When rhombohedral Cs3La3US8 (cesium lanthanum uranium sulfide) in R-3m, no. 166 is calculated with r²SCAN+rVV10, the calculated energy gap is 0.59 eV.